Task: estimate the PBEsol result for Ra₄TeSH₄ in No. 65.
Answer: ΔH_f -0.94 eV/atom